With ωB97M-V//ωB97X-D3(BJ), we obtain for the I⁻ + SiF2I dissociation channel of isolated SiF2I2⁻ (remark: not checked against measurements) a dissociation energy (T = 0 K) of 1.59 eV.
Calculations on the Mn_{Zn} defect in wurtzite zinc oxide (ground-state configuration in each charge state) with HSE (remark: not checked against measurements) yield a formation energy change ΔE_form at the VBM for defect charge +2 and a -1.5% hydrostatic change in cell volume of 75 meV, a formation energy change ΔE_form at the VBM for defect charge +2 and a +1.5% hydrostatic change in cell volume of -78 meV, a change in defect formation energy at -2% biaxial strain in the (001) plane for charge state +2, with the Fermi level at the VBM of 211 meV, a change in defect formation energy at +2% biaxial strain in the (001) plane for charge state +2, with the Fermi level at the VBM of -240 meV, a ΔE_form (-1% strain, uniaxial stress ∥ [100], q = +2, E_F at VBM, most stable orientation) of 45 meV and a ΔE_form (+1% strain, uniaxial stress ∥ [100], q = +2, E_F at VBM, most stable orientation) of -27 meV.
Calculations on randomly placed V vacancies in vanadium disilicide (No. 180) (concentration 17% on the vanadium sublattice, 5.8 per 100 sites overall) with GGA-PBEsol yield a root mean square deviation (RMSD) of atomic positions from the lattice sites of 0.08 Å and a largest principal strain against the perfect crystal at equal volume (in any cell, uncertain by up to 2 points) of 0.4 %.
Calculations on interstitial H near the interface of Hf0.5Zr0.5O2/SiO2 on Si(001) (2.0 Å into the amorphous Hf0.5Zr0.5O2 from interface 3, the second interface of SiO2 with Hf0.5Zr0.5O2, bonded to 1 O at charge +1, bonded to 1 Hf + 1 Zr at charge -1) with HSE (remark: one site in one model) yield a net spin polarization N↑ − N↓ in charge state +1 of 0.00 μ_B, a nearest-neighbor distance of the H atom, to O, charge state +1 of 0.998 Å and a Q(H) from IAO analysis, charge state +1 of 0.36 e.
With GGA-PBEsol, we obtain for Mg-doped wurtzite ZnO with Mg on 33.3% of cation sites ((0001) film, +2% biaxial strain, one Zn32Mg16O48 SQS, lowest-barrier unconstrained switching path found, 48 f.u.) (remark: not checked against measurements) a ferroelectric switching barrier of 47.0 meV per formula unit.
With transition-state theory on r²SCAN+rVV10, we obtain for MoCl5 adsorbed on a full inhibitor layer of benzotriazole (bound by benzotriazole + OH* → C6H4N3* + H2O; 3.6 per nm²) on a-Al2O3 slab with 7.2 surface OH per nm² (lateral cell area 1.11 nm², under 10 Pa of gas) (remark: not checked against measurements; one patch of a glass that a learned potential made; the slab has a lower form; with estimated vibrations) a lg θ_eq for molecular adsorption at 400 °C, with no reactions considered of -8.2.
With ωB97M-V//ωB97X-D3(BJ), we obtain for the gas-phase dissociation IrCp(CO)(PF3) → Ir(CO)(PF3) + Cp (remark: not checked against measurements) a bond strength (BDE, 0 K) of 4.25 eV.
With r²SCAN+rVV10, we obtain for a near-interface C dangling bond with three Si back-bonds at Al2O3/4H-SiC(0001) (1.0 Å into the 4H-SiC from interface 2, the C face, (000-1), of 4H-SiC against Al2O3, total charge 0, reaction: among the atoms of C• + H2, a step that breaks C-H and Al-H and forms C-H, Al-H and Al-H) (remark: one path at one site in one model; a more direct path may be much lower; an end point may not be fully relaxed; more than one step, with one saddle converged; the path dips below its start; the same calculation in HSE06 missed its lab check) an E_a,fwd of 0.22 eV.